Bi4 O10 Si1 Sn1 (Cm, No. 8) by LAK (remark: doubtful: it includes the strain energy of another functional's geometry) -> E_mix (ref. Bi2SnO5 and Bi2SiO5, both Cmc21) 4.516 meV atom⁻¹